Task: estimate the r²SCAN result for Ba7Sn3N2 (Cmmm, orthorhombic).
Answer: DOS at the Fermi level (SOC included) 0.11 per eV per atom

Task: estimate the r²SCAN result for Au2Sn3 (C2/m).
Answer: DOS at the Fermi level (SOC included) 0.37 per eV per atom